First-principles data

According to DFT-PBEsol, TiSi3C4 (space group Pmm2) (-0.5% biaxial strain in the (001) plane) has an energy relative to the unstrained cell of 0.567 meV/atom and a mean in-plane stress, positive in tension of -1.668 GPa.
According to DFT (r2SCAN), rhombohedral Au5Sn (space group R32, #155) (uniaxial strain ∥ [0001]: +1.5%, transverse dimensions constant) (remark: doubtful: the k-mesh, or the interpolation on it, may be too coarse) has an energy relative to the unstrained cell of 2.150 meV/atom and a uniaxial stress, positive in tension of 2.476 GPa.
According to r²SCAN+D3(BJ)-ATM, rhombohedral YSc2AlN4 (space group R-3m, #166) (-1.6% (10-10) biaxial strain) has an energy relative to the unstrained cell of 8.272 meV/atom and a mean in-plane stress, positive in tension of -7.517 GPa.
At the DFT (r2SCAN) level, hexagonal Ba3B2Ti3O12 (space group P-62m, #189) (+1.6% (0001) biaxial strain) shows an energy relative to the unstrained cell of 5.292 meV/atom and a mean in-plane stress, positive in tension of 3.978 GPa.
At the rVV10 level, trigonal InGa3Te3S (space group P3m1, #156) (-2% (0001) biaxial strain) shows an energy relative to the unstrained cell of 6.218 meV/atom and a mean in-plane stress, positive in tension of -1.696 GPa.
According to r²SCAN+rVV10+SOC, tetragonal CdHg2ZnTe4 (space group P-4m2, #115) ((110) biaxial strain, ε∥ = +2%, ε⊥ = 0) has an energy relative to the unstrained cell of 7.538 meV/atom and a mean in-plane stress, positive in tension of 1.748 GPa.
According to HISS, cubic ordered NiSn1.25Ge0.75 (space group P-43m, #215) (+0.8% uniaxial deformation along [001]) has an energy relative to the unstrained cell of 0.511 meV/atom and a uniaxial stress, positive in tension of 1.137 GPa.
According to DFT (LDA), trigonal GeSi5 (space group P3m1, #156) (-2.25% (0001) biaxial strain) has an energy relative to the unstrained cell of 14.44 meV/atom and a mean in-plane stress, positive in tension of -5.248 GPa.